Computed values

Q: What does SevenNet-0 (machine-learned potential) give for orthorhombic Ni₄PtFe (Cmmm) (remark: without LO-TO splitting)?
A: The highest zone-center phonon frequency is 235 cm⁻¹.

Task: estimate the r²SCAN result for hexagonal MoMnP₂ (P6₃/mmc) (remark: doubtful; without LO-TO splitting).
Answer: highest zone-center phonon frequency 381 cm⁻¹

Task: estimate the PBEsol result for tetragonal YGe₂TaO₈ (I4̄m2) (+4.5% axial strain along [001] at fixed cross-section) (remark: doubtful).
Answer: mean electron effective mass 0.44 electron masses

Q: What does LDA give for monoclinic GaAlTe₂ (Cm) (biaxially strained by -1.5% in the (001) plane)?
A: The calculated band gap is 0.7 eV.

Task: estimate the WC result for cubic RhGe₂ (Fm3̄m).
Answer: density of states within about 0.2 eV of the Fermi level 0.420 states/eV per atom and mean Fermi velocity 7.419 10⁵ m/s

Task: estimate the HSE06 result for trigonal VSnS₂Se₂ (P3̄m1).
Answer: net magnetic moment 0.2 μB per atom

Task: estimate the r²SCAN result for cubic Nb₄NaCs₃O₁₂ (Im3̄m) (remark: doubtful).
Answer: hole mass (harmonic mean over directions) 1.267 m_e

Q: What does AM05 give for tetragonal Co₃LuPu₄ (I4/mcm) (remark: doubtful)?
A: The density of states within about 0.4 eV of the Fermi level is 2.762 states/eV per atom, the spin polarisation near the Fermi level is 69.33 % and the largest spin moment on one atom is 4.983 μB.

Q: What does HSE06 give for monoclinic Pb₂NaYS₄ (P2/m)?
A: The calculated smallest direct gap is 1.945 eV.

Task: estimate the M06-SX result for rhombohedral TiGaCr₃Se₈ (R3m) (up-up-down spin configuration).
Answer: calculated band gap 1.1 eV

Task: estimate the CAM-B3LYP result for rhombohedral CB₄Cl₆O (R3m) (+4.5% [112̄0]/[0001] shear strain).
Answer: calculated band gap 8.5 eV

Task: estimate the optB86b-vdW result for C4H5BrClN3 (P-1).
Answer: mean electron effective mass 4.03 electron masses

Task: estimate the PBEsol result for monoclinic NbAlLu₂O₇ (Cm).
Answer: volume 14 Å³ per atom

Task: estimate the PBEsol result for TiCo2Al2 (R3m) (-2% uniaxial strain along [0001]).
Answer: mean transverse strain 0.777 %

Q: What does r²SCAN-L give for tetragonal PdPtCo₂ (P4/mmm) (FM state)?
A: The net magnetic moment is 1.1 μB per atom.

Task: estimate the GAM result for Ba2GaSnAs (P21/m).
Answer: formation energy -0.5 eV per atom

Q: What does HSE12 give for orthorhombic GaIn₄B₂P₇ (Imm2) (biaxially strained by +2% in the (010) plane)?
A: The calculated smallest direct gap is 1.331 eV and the median energy of the optical transitions is 5.198 eV.

Task: estimate the rMS-RPBEl result for rhombohedral ZrNiO₃ (R3̄) (remark: doubtful: it includes the strain energy of another functional's geometry).
Answer: formation energy -2.2 eV per atom

Task: estimate the MACE-MPA-0 (machine-learned potential) result for tetragonal BaRb₂SiSe₄ (I4̄2m) (remark: without LO-TO splitting).
Answer: highest zone-center phonon frequency 373 cm⁻¹

Task: estimate the r²SCAN+rVV10 result for hexagonal AlW₂C (P6₃/mmc).
Answer: density of states within about 0.2 eV of the Fermi level 0.578 states/eV per atom

Q: What does r²SCAN give for TaCoNi2 (Amm2) (+3% biaxial strain in the (001) plane)?
A: The reflectance at 589 nm is 60.41 % and the refractive index at 193 nm is 1.179.

Task: estimate the r²SCAN result for monoclinic Ga₂ScY₃Se₆ (Cm) (biaxially strained by -0.8% in the (100) plane).
Answer: lattice constant a 7.029 Å, lattice constant b 11.97 Å, lattice constant c 7.239 Å, density 5.327 g/cm³, mean distance to the nearest neighbour 2.792 Å and shortest distance from Ga to its first shell of neighbours 2.835 Å

Q: What does rev-vdW-DF2 give for monoclinic AgSe₂O₅ (C2/c) (biaxially strained by -3% in the (001) plane)?
A: The calculated band gap is 0.0 eV.

Q: What does HSE06 give for rhombohedral Zr₃O (R3̄c) (biaxially strained by +3% in the (112̄0) plane)?
A: The density of states within about 0.2 eV of the Fermi level is 0.285 states/eV per atom, the energy relative to the unstrained cell is 21.34 meV/atom and the mean in-plane stress, positive in tension is 5.203 GPa.